Compound; Space group; Case; Theory; Result
alpha-arsenic telluride; C2/m, no. 12; Ni in an interstitial position (Ni_{i}); r2SCAN+rVV10; "Bader charge of the Ni atom (defect charge +2) 0.10 e; Bader charge of the Ni atom (defect charge 0) 0.04 e"
tetragonal germanium dioxide; -; substitutional Ni on the Ge site (Ni_{Ge}); r2SCAN; "Bader charge of the Ni atom (defect charge 0) 1.64 e; Bader charge of the Ni atom (defect charge -1) 1.55 e; Bader charge of the Ni atom (defect charge -2) 1.36 e"
zircon-type hafnium silicate; -; Ni in an interstitial position (Ni_{i}); r2SCAN; "Bader charge of the Ni atom (defect charge +3) 1.37 e; Bader charge of the Ni atom (defect charge +2) 1.21 e; Bader charge of the Ni atom (defect charge +1) 0.71 e; Bader charge of the Ni atom (defect charge 0) 0.17 e; Bader charge of the Ni atom (defect charge -2) -0.61 e; Bader charge of the Ni atom (defect charge -4) -0.86 e"
adsorbate-free NiO(100); -; top Ni atom (originally bonded to 5 O) carrying 2 Cl and 2 PMe3 (the surface has 2 H on its O atoms), 1.38 nm² cell; r2SCAN+rVV10; "Bader charge of the Ni atom 0.85 e; total Bader charge of the ligands -0.88 e; outward displacement of the Ni atom 2.24 Å; length of the Ni atom's shortest bond to the surface 1.97 Å; number of the Ni atom's remaining bonds to the surface 1"